DFT results

TlBO3 (C2/c)
functional: r2SCAN+rVV10
D_calc: 8.09 g/cm³
energy above the convex hull of competing phases: 68 meV per atom
E_coh per atom: 5.13 eV/atom

CsRuIr3As4 (Pma2)
functional: r2SCAN
D_calc: 7.49 g/cm³
energy above the convex hull of competing phases: 50 meV per atom
E_coh per atom: 4.89 eV/atom
DOS(E_F): 0.10 per eV per atom

La2Y8HgN10 (I4/mmm)
functional: r2SCAN
D_calc: 6.44 g/cm³
energy above the convex hull of competing phases: 36 meV per atom
E_coh per atom: 5.99 eV/atom
DOS(E_F): 0.13 per eV per atom

Ir3AuBi8 (R-3)
functional: r2SCAN+rVV10
D_calc: 13.36 g/cm³
energy above the convex hull of competing phases: 58 meV per atom
E_coh per atom: 3.91 eV/atom
DOS(E_F): 0.62 per eV per atom

SrCaYTaO6 (P-1)
functional: r2SCAN
D_calc: 6.02 g/cm³
energy above the convex hull of competing phases: 11 meV per atom
E_coh per atom: 6.76 eV/atom

HfV2O7 (Pa-3)
functional: r2SCAN
D_calc: 3.73 g/cm³
energy above the convex hull of competing phases: -41 meV per atom
E_coh per atom: 6.48 eV/atom

Sr2CaZnGaAsO4 (P4/nmm)
functional: r2SCAN
D_calc: 5.24 g/cm³
energy above the convex hull of competing phases: 56 meV per atom
E_coh per atom: 4.67 eV/atom

Na2Li9Ti19WB48 (R3m)
functional: r2SCAN
D_calc: 3.57 g/cm³
energy above the convex hull of competing phases: 2 meV per atom
E_coh per atom: 6.07 eV/atom
DOS(E_F): 0.13 per eV per atom

BaPdS2 (Cmcm)
functional: r2SCAN+rVV10
D_calc: 5.05 g/cm³
energy above the convex hull of competing phases: 17 meV per atom
E_coh per atom: 4.63 eV/atom

SbP8 (P-1)
functional: r2SCAN+rVV10
D_calc: 3.16 g/cm³
energy above the convex hull of competing phases: 13 meV per atom
E_coh per atom: 3.45 eV/atom

Mg2SnI6 (P-31m)
functional: r2SCAN+rVV10
D_calc: 4.65 g/cm³
energy above the convex hull of competing phases: 12 meV per atom
E_coh per atom: 2.73 eV/atom

Ni3SiTe5 (P31m)
functional: LDA
D_calc: 7.55 g/cm³
energy above the convex hull of competing phases: 123 meV per atom
DOS(E_F): 0.53 per eV per atom

InAl4N5 (I-4)
functional: r2SCAN
D_calc: 4.31 g/cm³
energy above the convex hull of competing phases: 43 meV per atom
E_coh per atom: 5.36 eV/atom

AcRu2P2 (I4/mmm)
functional: r2SCAN
D_calc: 8.68 g/cm³
energy above the convex hull of competing phases: -130 meV per atom
E_coh per atom: 5.70 eV/atom
DOS(E_F): 0.57 per eV per atom

SrTh3Sb2 (P4/nmm)
functional: r2SCAN+rVV10
D_calc: 8.97 g/cm³
E_coh per atom: 5.25 eV/atom
DOS(E_F): 0.64 per eV per atom

Pb2BiTe3I (R3m)
functional: r2SCAN+rVV10
D_calc: 7.34 g/cm³
E_coh per atom: 2.94 eV/atom

D024 HfPt3 (P63/mmc)
functional: r2SCAN
D_calc: 19.77 g/cm³
energy above the convex hull of competing phases: -149 meV per atom
E_coh per atom: 7.01 eV/atom
DOS(E_F): 0.09 per eV per atom

Sr2Bi (P4/nmm)
functional: r2SCAN
D_calc: 5.43 g/cm³
energy above the convex hull of competing phases: 55 meV per atom
E_coh per atom: 2.87 eV/atom
measured: Sr2Bi (La2Sb type, I4/mmm): density = 5.75 g/cm³ (X-ray diffraction)

LiFe2Ir4Ga (I41/amd)
functional: r2SCAN
D_calc: 15.10 g/cm³
energy above the convex hull of competing phases: 19 meV per atom
E_coh per atom: 5.58 eV/atom
DOS(E_F): 0.31 per eV per atom

Ni2Zn3Ge (Fd-3m)
functional: r2SCAN
D_calc: 8.25 g/cm³
energy above the convex hull of competing phases: 13 meV per atom
E_coh per atom: 3.14 eV/atom
DOS(E_F): 0.32 per eV per atom
measured: density = 7.96 g/cm³ (Ni2SiZn3 type, X-ray density, X-ray diffraction)

CdAl (P-3m1)
functional: r2SCAN+rVV10
D_calc: 6.16 g/cm³
energy above the convex hull of competing phases: 42 meV per atom
E_coh per atom: 2.49 eV/atom
DOS(E_F): 0.32 per eV per atom

Ag15Cd8GaGe8S32 (P1)
functional: r2SCANh
D_calc: 4.71 g/cm³
energy above the convex hull of competing phases: 32 meV per atom

Hf6Zr7AsN12 (P-6m2)
functional: r2SCAN
D_calc: 10.05 g/cm³
energy above the convex hull of competing phases: 49 meV per atom
E_coh per atom: 7.19 eV/atom
DOS(E_F): 0.15 per eV per atom

Fe5Al3 (Pmmm)
functional: r2SCAN
D_calc: 5.98 g/cm³
E_coh per atom: 4.45 eV/atom
DOS(E_F): 0.489 per eV per atom

fluorite-type nickel disilicide
functional: r2SCAN
D_calc: 4.89 g/cm³
energy above the convex hull of competing phases: -29 meV per atom
E_coh per atom: 5.01 eV/atom
DOS(E_F): 0.27 per eV per atom
measured: density = 4.8 g/cm³ (300 K)

Zr3Ti2ZnSb3 (P63/mcm)
functional: r2SCAN+rVV10
D_calc: 7.55 g/cm³
energy above the convex hull of competing phases: 7 meV per atom
E_coh per atom: 4.94 eV/atom
DOS(E_F): 0.39 per eV per atom

BiMg2VO6 (Cmcm)
functional: r2SCAN+rVV10
D_calc: 5.14 g/cm³
energy above the convex hull of competing phases: 8 meV per atom
E_coh per atom: 5.34 eV/atom
measured: density = 5.093 g/cm³ (single crystal, calculated from X-ray cell, single-crystal X-ray diffraction)

Na4P2Se6 (P-1)
functional: r2SCAN+rVV10
D_calc: 3.45 g/cm³
E_coh per atom: 3.16 eV/atom

ditungsten carbide (P4/nmm)
functional: revTPSS
D_calc: 17.39 g/cm³
DOS(E_F): 0.40 per eV per atom
measured: W2C (β): density = 17.2 g/cm³

Ba3Ru4Sn13 (Pm-3n)
functional: r2SCAN
D_calc: 7.73 g/cm³
energy above the convex hull of competing phases: 98 meV per atom
E_coh per atom: 3.98 eV/atom
DOS(E_F): 0.44 per eV per atom

WSeS (P-3m1)
functional: r2SCAN+D4
D_calc: 8.37 g/cm³
energy above the convex hull of competing phases: 11 meV per atom

O3-lithium chromium oxide
functional: r2SCAN+U
D_calc: 4.33 g/cm³
energy above the convex hull of competing phases: -139 meV per atom